Calculated properties

[GGA-PBEsol] Ba1 Co2 N2, slab model of the (101) surface, film thickness ~8 Å, plane indexed on the ordered lattice: work function = 3.49 eV
[r²SCAN] (010) La6 Pt1 Se5 surface [#12], film thickness 19.1 Å: work function = 2.50 eV
[r2SCAN+SOC] (100) Ga1 Ir1 Zr4 surface [#97], film thickness 16.5 Å: work function = 3.24 eV
[GGA-PBEsol] CoIn6Bi2 [P-62m], (10-10) surface, 13.8 Å film: work function = 4.21 eV